DFT results

cubic germanium(110) covered by cubic zinc selenide (110) by r2SCAN+rVV10 with dielectric-dependent hybrid r2SCAN band edges (remark: this method missed its lab check) => conduction offset (film less substrate) 0.40 eV [measured: the interface of Ge with ZnSe: conduction band offset = 0.51 eV (ZnSe's edge is the higher, average of several measurements, amorphous and crystalline Ge, photoemission)]
3C-SiC(110) covered by Mg2Au by DFT-r2SCAN => interface energy 2.16 J/m²
crystalline TaWN2 gate on amorphous alumina, with 4.5 interfacial O atoms per nm² by DFT-r2SCAN (remark: a learned potential made the glass) => work function of the parted electrode 5.753 eV
cubic Laves phase ScNi2(110) on X1-La2SiO5(100) by r2SCAN+rVV10 => shortest distance across 1.96 Å, interface dipole 2.37 eV
β-Ga2O3(001) covered by cobalt by r2SCAN with HSE06 band edges (remark: this method failed its lab check) => electron barrier 0.82 eV, hole barrier 3.36 eV
VPt3 on ZnO(000-1) by r2SCAN with HSE06 band edges (remark: this method failed its lab check) => electron barrier 0.10 eV, hole barrier 2.40 eV
crystalline AlMo on amorphous HfO2 with 4.5 O/nm² between them by DFT-r2SCAN (remark: a learned potential made the glass; this method failed its lab check) => effective work function 3.812 eV
amorphous Sc0.8Si0.2O1.6 gate dielectric on 4H-SiC by r2SCAN with hybrid band edges (remark: a learned potential made the glass; this method failed a lab check: barrier for electrons) => electron barrier 1.059 eV
gallium nitride (0001) covered by ZrPd3 by DFT-r2SCAN => interface energy 1.51 J/m²
cubic zirconium nitride (100) on trigonal lanthanum oxide (0001) by r2SCAN+rVV10 => shortest distance across 2.10 Å, interface dipole -0.09 eV
silver(001)–C40-type tantalum disilicide (10−11) interface by r2SCAN+rVV10 => work of separation 2.21 J/m², work of adhesion (at most twice the metal's surface energy) 2.21 J/m², contact angle 45 degrees, spacing 1.64 Å
monoclinic tantalum oxynitride (11-1) on γ-AgI(100) by r2SCAN+rVV10 => work of separation 0.38 J/m², shortest distance across 2.29 Å, interface dipole -0.45 eV